First-principles data

1. NiBe2 intermetallic (I4/mmm, no. 139): DFT-r2SCAN computed band gap 0.0 eV
2. ScMnBi2 intermetallic (Pnnm, no. 58): DFT-r2SCAN maximum local moment m_max 4.24 Bohr magnetons, magnetization 0.45 T, magnitude of the spin polarisation P at the Fermi energy 67 %, ferromagnetic stabilization energy relative to the lowest competing magnetic order 108 meV per magnetic atom